DFT results

According to LAK, BaSrAgSbO6 (space group I-4) has a formation enthalpy of -2.00 eV atom⁻¹.
At the PET-MAD-S 1.6 (machine-learned potential) level, PbCd3Se3S (space group Cm) shows a formation enthalpy of -0.69 eV atom⁻¹.
According to hybrid DFT (HSE06), the CaZrP2(11-20) surface (space group R3m) (5.7 Å slab) has a calculated electronic band gap of 0.49 eV.
According to BEEF-vdW, the (100) surface of FeCoPt2 (space group I4/mmm) (3.8 Å film) has a D(E) averaged from about 0.2 eV below to about 0.2 eV above E_F of 0.979 states/eV per atom, a spin polarization ratio near the Fermi energy of -67.23 % and a highest spin moment of any atom of 3.112 μ_B.
According to hybrid DFT (HSE06), a Sb-for-Mg substitution (Sb_Mg) in MgCd3Zn2O6 (space group Pm) (1/4 substitution) has a calculated largest eigenvalue gap in the neighborhood of the Fermi level of 1.190 eV and a calculated E_LUMO − E_HOMO of 0.000 eV.
At the DFT-PBEsol level, the neutral Ga vacancy (V_Ga) (3-fold site) in Ca3Mg2Ga4 (space group C2/m) (27-atom supercell, referenced to the pure elements) shows an E_f of 1.29 eV.
According to HISS, the Zr6AlAs2(10-10) surface (space group P-62m) (19.0 Å slab) has a calculated electronic band gap of 0.00 eV.
At the r2SCAN+rVV10 level, a sheet of NbFe2Te3 (space group P21/m) (1 layer) shows a D(E) averaged from about 0.2 eV below to about 0.2 eV above E_F of 0.290 states/eV per atom, a spin polarization ratio near the Fermi energy of -27.91 % and a highest spin moment of any atom of 2.848 μ_B.